Simulation summary

With r2SCAN + SOC, we obtain for I4MgTi (space group #10) an orbital magnetic moment of titanium with spins along [1 0 −0.21] of -0.009 μB.

With r2SCAN + SOC, we obtain for Cl4CrLi (space group #74) a m_orb(Cr) for M ∥ a of -0.014 μB and a Cr orbital magnetic moment (spin quantization axis along b) of -0.014 μB.